compound; symmetry; case; functional; calculated smallest direct gap [eV]; lab value
reidite (zirconium orthosilicate); -; biaxially strained by +2.4% in the (001) plane; PBEsol; 4.104; -
BeZn2CdS4; P-42m, No. 111; -; HISS; 3.857; -
MgZn2S3; I-4m2, No. 119; -; PBEsol; 2.392; -
Si3Ge7; R3m, No. 160; -; MS-PBEl; 0.767; -
Al2B3P5; Imm2, No. 44; -; HSEsol; 0.818; -
chalcopyrite copper aluminium diselenide; I-42d, No. 122; -; HSE06; 2.277; band gap = 2.67 eV (chalcopyrite)
Cu4ZrS4; I-42m; +1.6% biaxial strain in the (110) plane; r2SCAN+D3(BJ); 1.982; -
InAlSb2; P-4m2, No. 115; P = 2 GPa; M06-SX; 1.612; -